Calculated properties

According to HSE06, barium zirconium oxide (BaZrO<sub>3</sub>) (P2<sub>1</sub>/m) has a mean distance between the zirconium site and the 5 closest atoms of 2.046 Å.